| crystal | space group | case | theory | remark | result | observed |
|---|---|---|---|---|---|---|
| Fe₃CoNi₈ | P2/m | neutral nickel vacancy (site 5 of 5), supercell size: 24 atoms | DFT (LDA) | - | density of states within about 0.4 eV of the Fermi energy 0.908 states/eV per atom; spin polarization ratio near the Fermi energy -44.83 %; total magnetic moment per cell 28.4 Bohr magnetons; highest spin magnetic moment among all atomic sites 2.682 Bohr magnetons | - |
| (100)-oriented PbMgO₂ surface | P4/nmm | 8.0 Å slab | DFT (PBE) | - | nearest-neighbor distance averaged over all atoms 2.073 Å; film thickness (nucleus to nucleus) 7.114 Å; shortest nearest-neighbor distance 1.867 Å | - |
| TiO | P-62m | Pb substituting for Ti (6-fold site), 16.7% Pb | rev-vdW-DF2 | - | density of states within about 0.4 eV of the Fermi energy 0.354 states/eV per atom | - |
| (112̄0)-oriented platinum diarsenide surface | P3̄m1 | 3.6 Å slab | DFT (PBE) | - | calculated energy band gap 0.00 eV | bulk PtAs2 (Pa-3): band gap = 0.55 eV |
| NiSbSe₄ | P2/m | neutral interstitial antimony, vs. pure elements, 24 atoms/cell | DFT (PBE) | doubtful: it includes the strain energy of another functional's geometry | defect formation energy 1.96 eV | - |
| SrFI | P4/nmm | sheet, 2 layers | r2SCAN+D4+SOC | - | effective mass of electrons 0.41 m0 | - |
| SnSi₂ | P3m1 | - | r2SCAN+D3(BJ) | doubtful: it includes the strain energy of another functional's geometry | ΔHf 0.15 eV atom⁻¹ | - |
| MoSiC₂ | P6₃mc | neutral molybdenum vacancy, vs. pure elements, 32 atoms/cell | DFT (r2SCAN) | doubtful: it includes the strain energy of another functional's geometry | defect formation energy 2.23 eV | - |
| Au | Fm-3m | (001) surface, 10.3 Å film | DFT (PBE) | - | density of states within about 0.2 eV of the Fermi energy 0.272 states/eV per atom | - |
| ordered Mg₀.₅Cd₀.₂₅Zn₀.₂₅Te | P3m1 | indium substitutional on zinc, 1 in every 4 substituted | mBJ | doubtful: the moment doesn't fit the electron count, so bands are partly filled on this k-mesh | total magnetic moment per cell 0.556 Bohr magnetons; highest spin magnetic moment among all atomic sites 0.160 Bohr magnetons | - |
| ZnSiSb₂ | R3m | tin substitutional on silicon, 1 in every 13 substituted | DFT (PBEsol) | - | unit-cell edge length a 4.283 Å; length of lattice vector c 20.79 Å; average nearest-neighbor distance at the 4-coordinate dopant site 2.862 Å; ΔV_atom/V_atom 0.941 % | - |
| ordered Ge₂.₅Si₀.₅N₄ | R3̄m | neutral nitrogen vacancy (next to 4 Ge), vs. pure elements, 28 atoms/cell | PET-MAD-S 1.6 (machine-learned potential) | - | defect formation energy 2.59 eV | - |